Simulation summary

| Formula | Symmetry | Theory | Result | measured |
|---|---|---|---|---|
| orthorhombic Rb5AgO5C | Pmm2 | DFT-r2SCAN | net moment 0.00 μB per atom | - |
| Ni3Mn4F14 | C2/m | r²SCAN+U | energy of formation -2.65 eV per atom | - |
| tetragonal calcium iodide CaI2 | P42/m | DFT-r2SCAN | energy of formation -1.84 eV per atom | CaI2 (P-3m1): formation enthalpy -533.5 kJ/mol (single crystal, 298 K) |
| LiNi2CrO4 | P-1 | r²SCAN+U | density 5.57 g/cm³; energy above competing phases 38 meV/atom | - |